We ran DFT (r2SCAN) on Sc6NiRh5 (Immm) and found that its unscreened plasma frequency is 4.42 eV, its Fermi velocity vF (rms) is 4.93 ×10⁵ m/s, its bulk resistivity × electron mean free path is 13.4 ×10⁻¹⁶ Ω m², its plasma frequency along the direction where it is lowest is 3.62 eV, its largest intraband plasma frequency is 4.80 eV and its resistivity scaling figure of merit ρλ for the best axis is 11.8 ×10⁻¹⁶ Ω m².
We ran DFT (r2SCAN) on TbPdAl (P-62m) and found that its unscreened plasma frequency is 3.71 eV, its Fermi velocity vF (rms) is 4.11 ×10⁵ m/s, its bulk resistivity × electron mean free path is 15.5 ×10⁻¹⁶ Ω m², its plasma frequency along the direction where it is lowest is 2.91 eV, its largest intraband plasma frequency is 4.93 eV and its resistivity scaling figure of merit ρλ for the best axis is 9.11 ×10⁻¹⁶ Ω m².
When Ba3GaSn3 (C2/m) is calculated with DFT (r2SCAN), the unscreened plasma frequency is 1.23 eV, the Fermi velocity vF (rms) is 2.52 ×10⁵ m/s, the bulk resistivity × electron mean free path is 91.5 ×10⁻¹⁶ Ω m², the plasma frequency along the direction where it is lowest is 0.71 eV, the largest intraband plasma frequency is 1.67 eV and the resistivity scaling figure of merit ρλ for the best axis is 58.1 ×10⁻¹⁶ Ω m².
When CuAgZn2 (P4/mmm) is calculated with DFT (r2SCAN), the unscreened plasma frequency is 9.38 eV, the Fermi velocity vF (rms) is 13.9 ×10⁵ m/s, the bulk resistivity × electron mean free path is 7.93 ×10⁻¹⁶ Ω m², the plasma frequency along the direction where it is lowest is 9.26 eV, the largest intraband plasma frequency is 9.44 eV and the resistivity scaling figure of merit ρλ for the best axis is 7.73 ×10⁻¹⁶ Ω m².
We ran DFT (r2SCAN) on Mg2ZrIn5 (I4/mmm) and found that its unscreened plasma frequency is 6.20 eV, its Fermi velocity vF (rms) is 8.59 ×10⁵ m/s, its bulk resistivity × electron mean free path is 11.6 ×10⁻¹⁶ Ω m², its plasma frequency along the direction where it is lowest is 5.81 eV, its largest intraband plasma frequency is 6.38 eV and its resistivity scaling figure of merit ρλ for the best axis is 11.0 ×10⁻¹⁶ Ω m².
When Nb14MoZn (P4/mmm) is calculated with DFT (r2SCAN), the unscreened plasma frequency is 5.12 eV, the Fermi velocity vF (rms) is 4.10 ×10⁵ m/s, the bulk resistivity × electron mean free path is 8.43 ×10⁻¹⁶ Ω m², the plasma frequency along the direction where it is lowest is 5.03 eV, the largest intraband plasma frequency is 5.17 eV and the resistivity scaling figure of merit ρλ for the best axis is 8.39 ×10⁻¹⁶ Ω m².
When La2Mg4PtAu (Amm2) is calculated with DFT (r2SCAN), the unscreened plasma frequency is 3.22 eV, the Fermi velocity vF (rms) is 4.46 ×10⁵ m/s, the bulk resistivity × electron mean free path is 22.6 ×10⁻¹⁶ Ω m², the plasma frequency along the direction where it is lowest is 2.63 eV, the largest intraband plasma frequency is 4.07 eV and the resistivity scaling figure of merit ρλ for the best axis is 14.9 ×10⁻¹⁶ Ω m².
We ran DFT (r2SCAN) on Zr2W4Zn3C3 (C2/c) and found that its unscreened plasma frequency is 2.57 eV, its Fermi velocity vF (rms) is 3.06 ×10⁵ m/s, its bulk resistivity × electron mean free path is 24.5 ×10⁻¹⁶ Ω m², its plasma frequency along the direction where it is lowest is 2.13 eV, its largest intraband plasma frequency is 2.81 eV and its resistivity scaling figure of merit ρλ for the best axis is 21.2 ×10⁻¹⁶ Ω m².
When NiRh9Ir2 (P4/mmm) is calculated with DFT (r2SCAN), the unscreened plasma frequency is 5.84 eV, the Fermi velocity vF (rms) is 4.02 ×10⁵ m/s, the bulk resistivity × electron mean free path is 6.42 ×10⁻¹⁶ Ω m², the plasma frequency along the direction where it is lowest is 4.00 eV, the largest intraband plasma frequency is 6.57 eV and the resistivity scaling figure of merit ρλ for the best axis is 5.27 ×10⁻¹⁶ Ω m².
When Ta2Zn3Ge (P6_3/mmc) is calculated with DFT (r2SCAN), the unscreened plasma frequency is 3.43 eV, the Fermi velocity vF (rms) is 5.21 ×10⁵ m/s, the bulk resistivity × electron mean free path is 23.1 ×10⁻¹⁶ Ω m², the plasma frequency along the direction where it is lowest is 2.96 eV, the largest intraband plasma frequency is 4.22 eV and the resistivity scaling figure of merit ρλ for the best axis is 16.1 ×10⁻¹⁶ Ω m².
We ran DFT (r2SCAN) on ScCu6Ga6 (Immm) and found that its unscreened plasma frequency is 5.35 eV, its Fermi velocity vF (rms) is 8.09 ×10⁵ m/s, its bulk resistivity × electron mean free path is 14.5 ×10⁻¹⁶ Ω m², its plasma frequency along the direction where it is lowest is 5.07 eV, its largest intraband plasma frequency is 5.82 eV and its resistivity scaling figure of merit ρλ for the best axis is 11.8 ×10⁻¹⁶ Ω m².
We ran DFT (r2SCAN) on Pd3Zn3Si (R-3m) and found that its unscreened plasma frequency is 5.74 eV, its Fermi velocity vF (rms) is 7.43 ×10⁵ m/s, its bulk resistivity × electron mean free path is 11.9 ×10⁻¹⁶ Ω m², its plasma frequency along the direction where it is lowest is 5.63 eV, its largest intraband plasma frequency is 5.96 eV and its resistivity scaling figure of merit ρλ for the best axis is 11.1 ×10⁻¹⁶ Ω m².
We ran DFT (r2SCAN) on BaPdPtAu3 (P-6m2) and found that its unscreened plasma frequency is 4.70 eV, its Fermi velocity vF (rms) is 8.21 ×10⁵ m/s, its bulk resistivity × electron mean free path is 18.8 ×10⁻¹⁶ Ω m², its plasma frequency along the direction where it is lowest is 4.51 eV, its largest intraband plasma frequency is 5.08 eV and its resistivity scaling figure of merit ρλ for the best axis is 16.1 ×10⁻¹⁶ Ω m².
When Sr2NiGa3 (Pmm2) is calculated with DFT (r2SCAN), the unscreened plasma frequency is 4.06 eV, the Fermi velocity vF (rms) is 4.66 ×10⁵ m/s, the bulk resistivity × electron mean free path is 15.7 ×10⁻¹⁶ Ω m², the plasma frequency along the direction where it is lowest is 2.89 eV, the largest intraband plasma frequency is 4.58 eV and the resistivity scaling figure of merit ρλ for the best axis is 13.4 ×10⁻¹⁶ Ω m².
When ScPdGa2 (Cmcm) is calculated with DFT (r2SCAN), the unscreened plasma frequency is 4.38 eV, the Fermi velocity vF (rms) is 5.59 ×10⁵ m/s, the bulk resistivity × electron mean free path is 15.0 ×10⁻¹⁶ Ω m², the plasma frequency along the direction where it is lowest is 4.18 eV, the largest intraband plasma frequency is 4.76 eV and the resistivity scaling figure of merit ρλ for the best axis is 12.4 ×10⁻¹⁶ Ω m².
When Ti4Ni15Zn (P4/mmm) is calculated with DFT (r2SCAN), the unscreened plasma frequency is 2.33 eV, the Fermi velocity vF (rms) is 3.16 ×10⁵ m/s, the bulk resistivity × electron mean free path is 36.8 ×10⁻¹⁶ Ω m², the plasma frequency along the direction where it is lowest is 1.76 eV, the largest intraband plasma frequency is 2.57 eV and the resistivity scaling figure of merit ρλ for the best axis is 28.2 ×10⁻¹⁶ Ω m².
When Ti2VS4 (C2/m) is calculated with DFT (r2SCAN), the unscreened plasma frequency is 1.87 eV, the Fermi velocity vF (rms) is 2.76 ×10⁵ m/s, the bulk resistivity × electron mean free path is 41.5 ×10⁻¹⁶ Ω m², the plasma frequency along the direction where it is lowest is 1.18 eV, the largest intraband plasma frequency is 2.47 eV and the resistivity scaling figure of merit ρλ for the best axis is 25.6 ×10⁻¹⁶ Ω m².
When CuIr5S8 (F-43m) is calculated with DFT (r2SCAN), the unscreened plasma frequency is 1.24 eV, the Fermi velocity vF (rms) is 1.62 ×10⁵ m/s, the bulk resistivity × electron mean free path is 57.2 ×10⁻¹⁶ Ω m² and the current spin polarization is 100 %.
When Fe2IrPd (P4/mmm) is calculated with DFT (r2SCAN), the unscreened plasma frequency is 4.06 eV, the Fermi velocity vF (rms) is 3.58 ×10⁵ m/s, the bulk resistivity × electron mean free path is 11.8 ×10⁻¹⁶ Ω m², the plasma frequency along the direction where it is lowest is 3.22 eV, the largest intraband plasma frequency is 5.36 eV and the resistivity scaling figure of merit ρλ for the best axis is 6.37 ×10⁻¹⁶ Ω m².
When BaAuO2 (P63/mmc) is calculated with DFT (r2SCAN), the unscreened plasma frequency is 1.95 eV, the Fermi velocity vF (rms) is 1.88 ×10⁵ m/s, the bulk resistivity × electron mean free path is 26.9 ×10⁻¹⁶ Ω m², the plasma frequency along the direction where it is lowest is 1.10 eV, the largest intraband plasma frequency is 2.99 eV and the resistivity scaling figure of merit ρλ for the best axis is 12.5 ×10⁻¹⁶ Ω m².
We ran r2SCAN+U on Sr2Cr2O5N (P4/mmm) and found that its unscreened plasma frequency is 1.84 eV, its Fermi velocity vF (rms) is 2.30 ×10⁵ m/s, its bulk resistivity × electron mean free path is 34.6 ×10⁻¹⁶ Ω m², its plasma frequency along the direction where it is lowest is 0.60 eV, its largest intraband plasma frequency is 2.22 eV and its resistivity scaling figure of merit ρλ for the best axis is 24.3 ×10⁻¹⁶ Ω m².
We ran DFT (r2SCAN) on Sr6InAl2 (Immm) and found that its unscreened plasma frequency is 1.56 eV, its Fermi velocity vF (rms) is 2.42 ×10⁵ m/s, its bulk resistivity × electron mean free path is 54.8 ×10⁻¹⁶ Ω m², its plasma frequency along the direction where it is lowest is 1.19 eV, its largest intraband plasma frequency is 1.84 eV and its resistivity scaling figure of merit ρλ for the best axis is 45.8 ×10⁻¹⁶ Ω m².
We ran DFT (r2SCAN) on Sr4Ag3In (Pmm2) and found that its unscreened plasma frequency is 3.06 eV, its Fermi velocity vF (rms) is 4.06 ×10⁵ m/s, its bulk resistivity × electron mean free path is 24.4 ×10⁻¹⁶ Ω m², its plasma frequency along the direction where it is lowest is 2.46 eV, its largest intraband plasma frequency is 3.53 eV and its resistivity scaling figure of merit ρλ for the best axis is 19.5 ×10⁻¹⁶ Ω m².
We ran DFT (r2SCAN) on Sr3Cu11 (Immm) and found that its unscreened plasma frequency is 4.44 eV, its Fermi velocity vF (rms) is 6.31 ×10⁵ m/s, its bulk resistivity × electron mean free path is 16.7 ×10⁻¹⁶ Ω m², its plasma frequency along the direction where it is lowest is 3.22 eV, its largest intraband plasma frequency is 4.99 eV and its resistivity scaling figure of merit ρλ for the best axis is 13.8 ×10⁻¹⁶ Ω m².
When Mg3InBi (Cmcm) is calculated with r2SCAN+rVV10, the unscreened plasma frequency is 4.75 eV, the Fermi velocity vF (rms) is 8.11 ×10⁵ m/s, the bulk resistivity × electron mean free path is 18.8 ×10⁻¹⁶ Ω m², the plasma frequency along the direction where it is lowest is 4.12 eV, the largest intraband plasma frequency is 5.69 eV and the resistivity scaling figure of merit ρλ for the best axis is 14.0 ×10⁻¹⁶ Ω m².
We ran DFT (r2SCAN) on YbMg2Cu9 (P63/mmc) and found that its unscreened plasma frequency is 4.75 eV, its Fermi velocity vF (rms) is 5.50 ×10⁵ m/s, its bulk resistivity × electron mean free path is 12.9 ×10⁻¹⁶ Ω m², its plasma frequency along the direction where it is lowest is 3.80 eV, its largest intraband plasma frequency is 6.23 eV and its resistivity scaling figure of merit ρλ for the best axis is 8.31 ×10⁻¹⁶ Ω m².
We ran DFT (r2SCAN) on Ca5Ga2 (Ibam) and found that its unscreened plasma frequency is 1.12 eV, its Fermi velocity vF (rms) is 2.48 ×10⁵ m/s, its bulk resistivity × electron mean free path is 115 ×10⁻¹⁶ Ω m², its plasma frequency along the direction where it is lowest is 0.81 eV, its largest intraband plasma frequency is 1.26 eV and its resistivity scaling figure of merit ρλ for the best axis is 85.1 ×10⁻¹⁶ Ω m².
When Sc3RhZn8 (R3m) is calculated with DFT (r2SCAN), the unscreened plasma frequency is 2.48 eV, the Fermi velocity vF (rms) is 3.02 ×10⁵ m/s, the bulk resistivity × electron mean free path is 26.0 ×10⁻¹⁶ Ω m², the plasma frequency along the direction where it is lowest is 1.53 eV, the largest intraband plasma frequency is 2.83 eV and the resistivity scaling figure of merit ρλ for the best axis is 19.9 ×10⁻¹⁶ Ω m².
When Nb2RuSi2 (P4/mbm) is calculated with DFT (r2SCAN), the unscreened plasma frequency is 1.20 eV, the Fermi velocity vF (rms) is 2.35 ×10⁵ m/s, the bulk resistivity × electron mean free path is 86.6 ×10⁻¹⁶ Ω m², the plasma frequency along the direction where it is lowest is 1.15 eV, the largest intraband plasma frequency is 1.22 eV and the resistivity scaling figure of merit ρλ for the best axis is 86.4 ×10⁻¹⁶ Ω m².
When ordered Mg1.5Zn3.5Au (R-3m) is calculated with DFT (r2SCAN), the unscreened plasma frequency is 5.03 eV, the Fermi velocity vF (rms) is 8.93 ×10⁵ m/s, the bulk resistivity × electron mean free path is 18.5 ×10⁻¹⁶ Ω m², the plasma frequency along the direction where it is lowest is 4.69 eV, the largest intraband plasma frequency is 5.64 eV and the resistivity scaling figure of merit ρλ for the best axis is 14.6 ×10⁻¹⁶ Ω m².
We ran r2SCAN+rVV10 on Y6Ge2SiSe3 (C2/m) and found that its unscreened plasma frequency is 2.11 eV, its Fermi velocity vF (rms) is 5.50 ×10⁵ m/s, its bulk resistivity × electron mean free path is 63.6 ×10⁻¹⁶ Ω m², its plasma frequency along the direction where it is lowest is 1.87 eV, its largest intraband plasma frequency is 2.24 eV and its resistivity scaling figure of merit ρλ for the best axis is 56.4 ×10⁻¹⁶ Ω m².
We ran DFT (r2SCAN) on Y2Ni2In (P4/mbm) and found that its unscreened plasma frequency is 3.80 eV, its Fermi velocity vF (rms) is 4.18 ×10⁵ m/s, its bulk resistivity × electron mean free path is 15.7 ×10⁻¹⁶ Ω m², its plasma frequency along the direction where it is lowest is 3.45 eV, its largest intraband plasma frequency is 4.41 eV and its resistivity scaling figure of merit ρλ for the best axis is 12.6 ×10⁻¹⁶ Ω m².